DFT results

We ran r2SCAN+rVV10 on orthorhombic Hf3Pb7O20 [#65] and found that its calculated energy gap is 0.90 eV. We ran r2SCAN+rVV10 on triclinic MgLi2SiTe2Se2 [#1] and found that its E_f is -0.92 eV/atom. When cubic Hf3GeO8 [#215] (carriers: electrons) is calculated with HSE06, the HSE06 conduction-band effective mass in the light-mass direction is 1.60 m₀, the HSE06 conduction-band effective mass in the heavy-mass direction is 1.60 m₀, the assured electron density-of-states effective mass (HSE06) is 2.45 m₀, the N_v*K* (electrons, HSE06) is 1.9, the assured n-type complexity factor calculated with the HSE06 hybrid functional is 1.9 and the minimum vertical separation between the two lowest conduction bands near the CBM (HSE06) is 0.00 eV. We ran r2SCAN on thortveitite-type Y2Si2O7 and found that its self-trapped hole (STH) binding energy is 0.95 eV, its hole polaron level depth (ε_pol − E_VBM) is 2.55 eV and its O-site self-trapped hole (STH) level above the valence band edge is 2.55 eV. We ran r2SCAN on orthorhombic Pt8Sr2As [#38] and found that its net spin moment is 0.00 μB/atom. When the (11-20) surface of trigonal WTaHf3Si3N [#162] is calculated with r2SCAN, the γ_surf is 2.29 J m⁻². When tetragonal GaCuPd2 [#139] is calculated with r2SCAN, the volume is 13.7 Å^3/atom. We ran r2SCAN+rVV10 on monoclinic Cs3BAs2 [#15] and found that its E_f is -0.56 eV/atom. When rhombohedral Sn32PbS7F48 [#146] is calculated with HSE06, the calculated energy gap is 1.27 eV. When the (100) surface of Ti2Te3S [Pm] is calculated with r2SCAN+rVV10, the γ_surf is 0.17 J m⁻². We ran r2SCAN on the (01-13) surface of trigonal Hf2CuBTe2 [#156] and found that its γ_surf is 0.65 J m⁻². When tetragonal W5Y2O2 [#139] is calculated with r2SCAN+rVV10, the net spin moment is 0.00 μB/atom.